Compound  Symmetry  Method  G [GPa]  Young's modulus [GPa]  Lateral contraction ratio ν  Mass density [g/cm3]  Bulk modulus (K) [GPa]  Universal anisotropy factor A_U  measured
tetragonal ordered CaNi2As1.5P0.5  P-4m2  r2SCAN  42.0  112  0.33  6.02  112  0.12  -
hexagonal GePd3Si2Ti3  P-62m  r2SCAN  76.3  199  0.31  7.24  170  0.38  -
monoclinic C6H8MnO4  C2/c  r²SCAN+rVV10  11.1  29.6  0.33  1.85  26.5  3.5  -
monoclinic Co2Se4V  C2/m  r2SCAN  49.9  126  0.26  6.54  88.2  0.14  -
LaNiGa2Al4  P4/mmm  r2SCAN  69.8  169  0.21  5.14  96.6  0.05  -
tetragonal BaGa2MgRu  P4/mmm  r2SCAN  37.6  95.3  0.27  5.61  68.2  3.3  -
monoclinic Mg2MnS8Sc3  C2/m  r2SCAN  27.1  72.4  0.34  2.78  73.7  0.96  -
K2NiF4-type F4K2Mg  -  r2SCAN  28.4  72.3  0.27  2.88  53.5  0.57  density 2.88 g/cm³ (pycnometry)
rhombohedral PuTe2Tl  R-3m  r²SCAN+rVV10  16.3  42.0  0.29  8.21  33.4  2.7  -
MgRh2Zn  Fm-3m  r2SCAN  73.1  190  0.30  8.80  160  0.52  -
tetragonal GaLa2P3Rh4  P-4m2  r2SCAN  54.1  146  0.35  8.22  157  0.47  -
tetragonal Ir3Mg2NiSi4  P-4m2  r2SCAN  53.0  144  0.36  8.74  167  0.33  -
triclinic C12H22Co5O14  P-1  r²SCAN+rVV10  13.0  34.1  0.31  2.44  8.0  47  -
tetragonal B4InIr4  P42/n  r2SCAN  64.3  177  0.37  13.2  228  0.86  -
Mo5B6  Cmmm  r2SCAN  203  505  0.24  8.35  324  0.09  -
tetragonal MgPd6V  P4/mmm  r2SCAN  62.6  166  0.33  10  161  1.5  -
rhombohedral Al15La2Mg2  R-3m  r2SCAN  34.7  90.4  0.30  3.38  75.8  0.22  -
Ti4Sb2AsP  P-3m1  r2SCAN  71.1  177  0.25  6.05  116  0.75  -
orthorhombic Cu2F5Ni  Cmcm  r²SCAN+U  19.6  54.3  0.38  4.55  73.9  2.0  -
monoclinic O5PRe  C2/c  r2SCAN  48.0  119  0.24  4.82  65.5  1.2  -
trigonal As4Ba3Pt2Zn2  P-3m1  r²SCAN+rVV10  33.1  85.9  0.30  7.49  70.0  0.29  -
tetragonal Al3Ru2Zn  P4/mmm  r2SCAN  100  252  0.26  7.06  172  0.09  -
orthorhombic In5LaRh2  Immm  r2SCAN  25.3  68.7  0.36  8.45  77.0  1.3  -
tetragonal Ta5W4  I4/mmm  r2SCAN  68.9  189  0.37  17.9  248  0.08  -
Y6ZnIn  I4/mmm  r2SCAN  31.8  78.7  0.24  5.10  49.9  1.1  -
monoclinic BaO13S4  C2/c  r2SCAN  12.5  31.4  0.26  2.99  19.6  1.5  -
hexagonal As3Ca2CuZn2  P63/mmc  r2SCAN  43.6  108  0.23  5.07  66.3  0.36  -
Mn15Co4Ga  P4/mmm  r2SCAN  60.1  150  0.25  7.07  101  3.9  -
tetragonal Al2Ni2Y  P4/nmm  r2SCAN  27.8  77.2  0.39  5.32  115  0.62  -
monoclinic Ca2GeIn3Pt2  Cm  r2SCAN  38.9  100  0.29  8.52  76.8  0.60  -
orthorhombic Al4HfNi2Sc  Amm2  r2SCAN  85.7  211  0.23  6.01  130  0.56  -
Mg2SeS  P3m1  r2SCAN  19.0  51.1  0.34  2.71  54.1  0.05  -